Simulation summary

According to HSE06-D3(BJ)//r²SCAN+rVV10, the etch step (*Ge)2(*SiF)GeF + F2(g) → (*Ge)2GeF2 + *SiF2 (F2 breaking the Ge-Si dimer bond) on Si0.5Ge0.5(100)-(2×1), with one F on each dimer atom (1.22 nm² cell) (remark: not checked against measurements; one random arrangement of the alloy) has a reaction energy (from the separated reactants to the product) of -7.49 eV.
According to r2SCAN meta-GGA, polar orthorhombic (Pca21) Hf0.5Zr0.5O2 with Ba on 3.12% of the cation sites and compensating vacancies on 1.56% of the O sites ((111) film at -1% biaxial strain, one quasi-random Zr16Hf15BaO63 cell, single domain, axis 1 the long one and 3 along the polarization as counted from fluorite) (remark: not checked against measurements) has an elastic constant C11 of 379 GPa, an elastic constant C22 of 372 GPa, an elastic constant C33 of 373 GPa, an elastic constant C23 of 123 GPa, an elastic constant C13 of 114 GPa and an elastic constant C12 of 144 GPa.
According to HSE06 on r²SCAN geometries, an O atom (bonded to 4 In; to 3 In without the defect; 2.76 Å from the defect) at interstitial H (charge -1; as H on metal; nearest metals In at 1.8 Å, Zn at 2.3 Å, In at 2.8 Å, Zn at 3.0 Å and Zn at 3.1 Å) in amorphous phase of In-Ga-Zn-O with 4:2:3 cation stoichiometry (remark: such values missed their lab check; a learned potential made the glass; usually not the lowest form at this charge; the sign means little, as η is near 1) has a quadrupole coupling C_Q of ¹⁷O of -1.19 MHz.
According to RPBE on rescaled r²SCAN geometries, H_{i} migration in titanium disilicide (Cmcm) (remark: not checked against measurements) has a migration barrier for diffusion in three dimensions (without zero-point energy) of 0.74 eV and a migration barrier for diffusion in three dimensions (with zero-point energy from r2SCAN) of 0.71 eV.
At the r2SCAN meta-GGA level, a Ga atom (neighbours O at 1.82, 1.82, 1.89 and 1.89 Å; nearest metal Zn at 2.90 Å; 4.36 Å from the defect) at interstitial H (charge 0; as H on metal; nearest metals Zn at 1.8 Å, In at 2.2 Å, In at 3.0 Å, Zn at 3.1 Å and Zn at 3.3 Å) in InGaZnO4 in a low-density amorphous state at 5.53 g/cm³ (remark: a learned potential made the glass; the structure isn't a minimum in HSE06; this form is never the stable one in HSE06) shows a net s spin on the atom (in its PAW sphere) of 0.001 electrons, a net p spin on the atom (in its PAW sphere) of 0.002 electrons and a net d spin on the atom (in its PAW sphere) of 0.001 electrons.
At the LAK on r²SCAN geometries level, an O atom (bonded to 1 In and 2 Ga; 2.60 Å from the defect) at interstitial H (charge -1; as a hydroxyl; nearest metals Zn at 2.3 Å, In at 2.5 Å, Ga at 2.6 Å, In at 2.8 Å and In at 3.4 Å) in amorphous In-Ga-Zn oxide (In:Ga:Zn = 3:2:1) (remark: such values missed their lab check; a learned potential made the glass; it may ionize in a larger cell; metals trap two of the electrons, and in HSE06 such forms are almost never as stable as charge +1) shows a quadrupole coupling C_Q of ¹⁷O of 2.88 MHz.
According to PBEsol on HSE06 geometries, copper at the titanium position in anatase titanium dioxide (charge +1, spin 2, about Cs symmetry, nucleus: Ti with 6 O at 1.84 to 2.28 Å, 3.32 Å from the atom with the most spin) (remark: hardly checked against measurements for such a metal; a lower, rearranged state exists) has an isotropic ⁴⁷Ti hyperfine coupling a of 1.48 MHz and an axial ⁴⁷Ti hyperfine coupling b (A∥ = a + 2b) of 0.06 MHz.
At the HSE06 on r²SCAN+rVV10 geometries level, wurtzite AlN with Mg on 25% of the cation sites and Ta on 12.5% of the cation sites ((0001) film at +2% biaxial strain, one quasi-random Al30Mg12Ta6N48 cell) (remark: this method missed its lab check) shows a computed band gap (counting any defect levels) of 2.85 eV.
At the scalar-relativistic MP2 level, an isolated system of one neutral phosphorus atom and one neutral potassium atom (lowest electronic state found, head-on collision, by centre-of-mass energy) (remark: not checked against measurements) shows a distance of closest approach (at 1000 eV) of 0.4373 Å and a distance of closest approach (at 3000 eV) of 0.2761 Å.
At the r2SCAN meta-GGA level, D019 Al3Y (remark: not checked against measurements) shows a share of the projected density of states at the Fermi level (Y s orbitals) of 1 %, a share of the projected density of states at the Fermi level (Y p orbitals) of 1 %, a share of the projected density of states at the Fermi level (Y d orbitals) of 40 %, a share of the projected density of states at the Fermi level (Al s orbitals) of 7 %, a share of the projected density of states at the Fermi level (Al p orbitals) of 50 % and a share of the projected density of states at the Fermi level (Al d orbitals) of 2 %.
At the LAK on r²SCAN geometries level, an O atom (bonded to 1 In and 2 Ga; 2.47 Å from the defect) at an O vacancy (charge +2; the missing O was bonded to 1 In and 2 Ga; nearest metals Ga at 1.7 Å, Ga at 1.8 Å, In at 2.1 Å, Ga at 3.0 Å and Ga at 3.2 Å) in amorphous In-Ga mixed oxide with a molar In-to-Ga ratio of 1:1 (remark: such values missed their lab check; a learned potential made the glass) shows a quadrupole coupling C_Q of ¹⁷O of 4.82 MHz.
At the HSE06-D3(BJ)//r²SCAN+rVV10 level, the reaction [C2H3O2]* + HfCl4 → Cl* + [C2H3O2]HfCl3 at a full inhibitor layer of acetic acid (bound by AcOH + OH* → C2H3O2* + H2O; 3.4 per nm²), less one molecule per cell, on amorphous WO3 slab with a surface OH density of 4.1 per nm², modeling the native oxide on tungsten (1.46 nm² cell) (remark: not checked against measurements; one patch of a glass that a learned potential made) shows a reaction energy (from the separated reactants to the separated products) of -0.29 eV.
According to HSE06+D3(BJ)//r²SCAN+rVV10, a 6-atom Ru cluster on monolayer MoS2 (lowest form found, unreacted with the surface) (remark: the same calculation in r2SCAN+rVV10 missed its lab check; rests on an intact structure that is metastable against reacting with the surface; its magnetic state differs between methods) has an energy to split into adsorbed clusters of 4 and 2 atoms of 2.47 eV.
At the CCSD(T)//PBE0-D3(BJ) level, the gas-phase reaction SiMe(OMe)3 → Si(OMe)3 + Me shows a bond dissociation enthalpy at 298 K of 406.0 kJ/mol.
At the ωB97M-V/C-PCM//B3LYP-D4 with no outer waters level, the addition of neutral H4SiO4 to [Sb(OH)3] yielding [Sb(H3SiO4)(OH)2(H2O)] in aqueous medium (ligand, in any protonation state: silicate) (remark: not checked against measurements, and ωB97M-V/SMD's mean absolute error on binding constants is 8.1 log units) shows a log10 of the equilibrium constant at 25 °C of 0.3.
According to TASK, interstitial H near the interface of amorphous SiO2 on amorphous InGaZnO4 (4.1 Å into the amorphous SiO2 from interface 2, bonded to 1 O at charge +1, bonded to 1 Si at charge -1) (remark: one site in one model; not converged with the cell's size; the same calculation in HSE06 missed its lab check) has an effective correlation energy U (charge 0) of -2.00 eV.